crystal; space group; case; theory; remark; result
orthorhombic Ti2SiGe; Cmmm, #65; (010) face, 8.6 Å film; GGA-PBEsol; -; "mean distance to the nearest neighbour 2.610 Å; distance between the film's outermost nuclei 6.681 Å; shortest distance between two atoms 2.597 Å"
cubic CuNi3; Pm-3m, #221; (111) face, 10.1 Å film; r²SCAN; doubtful; work function 5.0 eV
tetragonal PbTiO3; P4mm; Sb substituting for Ti, under +2% of biaxial strain in the (001) plane, 1 in 8; GGA-PBEsol; -; "lattice constant a 3.952 Å; lattice constant c 4.017 Å; mean distance from the doped site to its 6 nearest neighbours 1.995 Å; change in volume per atom -0.377 %"
rhombohedral Sn4S7Se; R3m, #160; Ga incorporated on the Sn sublattice (Ga_{Sn}) (next to 6 S), 1 in 8; SevenNet-0 (machine-learned potential); -; substitution energy 0.1 eV